With r²SCAN, we obtain for ordered Sn₀.₂₅Si₀.₇₅O₂ in Immm, no. 71 a longest distance from Si to its first shell of neighbours of 1.966 Å.
With GGA-PBEsol, we obtain for ordered SrMn₂Si₁.₅Ge₀.₅ in Amm2, no. 38 a longest distance from Si to its first shell of neighbours of 2.356 Å.
Calculations on CoSiZr in Pnma, no. 62 (+1.2% biaxial strain in the (010) plane) with r²SCAN yield a longest distance from Si to its first shell of neighbours of 2.789 Å and a strain normal to the (010) plane of -0.969 %.
Calculations on orthorhombic dinickel silicide (-2.25% biaxial strain in the (100) plane) with r²SCAN yield a longest distance from Si to its first shell of neighbours of 2.883 Å and a strain normal to the (100) plane of 3.609 %.
With r²SCAN, we obtain for InO₇ScSi₂ in Imma, no. 74 (-1% biaxial strain in the (001) plane) a longest distance from Si to its first shell of neighbours of 1.792 Å and a strain normal to the (001) plane of 0.604 %.
With r²SCAN, we obtain for Ge₂Ni₄Si₂Ti₃ in Immm, no. 71 (-1% biaxial strain in the (001) plane) a longest distance from Si to its first shell of neighbours of 2.288 Å and a strain normal to the (001) plane of 0.591 %.
With HSE, we obtain for In2Si2O7 in C2/m (-1.5% biaxial strain in the (010) plane) a longest distance from Si to its first shell of neighbours of 1.632 Å and a strain normal to the (010) plane of 1.626 %.
Calculations on Ge6Si5C5 in Cm (at 2 GPa) with GGA-PBEsol yield a longest distance from Si to its first shell of neighbours of 1.943 Å and a change in volume of -1.839 %.
Calculations on C₄Si₃Ta in Amm2, no. 38 with r²SCAN yield a longest distance from Si to its first shell of neighbours of 1.962 Å.
With r²SCAN, we obtain for Sn5Pb3Si2 in Imm2 a longest distance from Si to its first shell of neighbours of 2.729 Å.
With r²SCAN, we obtain for NiPdSi₄Ti₂ in Pm, no. 6 (-1.2% uniaxial strain along [010]) a longest distance from Si to its first shell of neighbours of 2.912 Å and a mean transverse strain of 0.603 %.
With r²SCAN, we obtain for Mg2Si in Pnma (at 8 GPa) a longest distance from Si to its first shell of neighbours of 2.943 Å and a change in volume of -10.16 %.